Calculated properties

C24H22I6S6 in P-1 by r2SCAN+rVV10 -> electrons per atom (filled shells, C 2p) 3.1, electrons per atom (filled shells, H 1s) 0.7, band centre from the valence band top (filled shells, H 1s) -5.82 eV, electrons per atom (filled shells, S 3p) 3.8, electrons per atom (filled shells, I 5p) 5.2, band centre from the valence band top (filled shells, I 5p) -1.32 eV
CuFe$_2$O$_{10}$P$_2$ in P2$_1$/c, no. 14 by r2SCAN+U -> electrons per atom (filled shells, O 2p) 5.0, band centre from the Fermi level (filled shells, O 2p) -3.09 eV
Sc2CoSi3 in Cm by r2SCAN -> electrons per atom (filled shells, Sc 3d) 2.0, band centre from the Fermi level (filled shells, Sc 3d) -2.21 eV, electrons per atom (filled shells, Co 3d) 8.1, band centre from the Fermi level (filled shells, Co 3d) -1.91 eV, electrons per atom (filled shells, Si 3p) 3.0, band centre from the Fermi level (filled shells, Si 3p) -3.81 eV
Pt$_2$Mg$_2$Sc in Pmmn, no. 59 by r2SCAN -> electrons per atom (filled shells, Sc 3d) 1.8, band centre from the Fermi level (filled shells, Sc 3d) -2.86 eV, electrons per atom (filled shells, Pt 5d) 9.3, band centre from the Fermi level (filled shells, Pt 5d) -3.58 eV
AlCaBa$_2$Si$_2$ in Ibam, no. 72 by r2SCAN -> electrons per atom (filled shells, Ba 5p) 6.0, band centre from the Fermi level (filled shells, Ba 5p) -14.45 eV, electrons per atom (filled shells, Al 3p) 2.2, band centre from the Fermi level (filled shells, Al 3p) -4.25 eV, electrons per atom (filled shells, Si 3p) 3.9, band centre from the Fermi level (filled shells, Si 3p) -2.16 eV
CuYAsO in P4/nmm, no. 129 by r2SCAN -> electrons per atom (filled shells, As 4p) 4.1, band centre from the Fermi level (filled shells, As 4p) -2.93 eV, electrons per atom (filled shells, O 2p) 4.9, band centre from the Fermi level (filled shells, O 2p) -4.09 eV
ordered W$_{0.8}$Mo$_{0.2}$ in I4/m, no. 87 by r2SCAN -> electrons per atom (filled shells, W 5d) 4.9, band centre from the Fermi level (filled shells, W 5d) -3.22 eV, electrons per atom (filled shells, Mo 4d) 5.2, band centre from the Fermi level (filled shells, Mo 4d) -3.14 eV
CaCu3Si2 in C2/m by r2SCAN -> electrons per atom (filled shells, Cu 3d) 9.7, band centre from the Fermi level (filled shells, Cu 3d) -3.56 eV, electrons per atom (filled shells, Si 3p) 3.6, band centre from the Fermi level (filled shells, Si 3p) -3.22 eV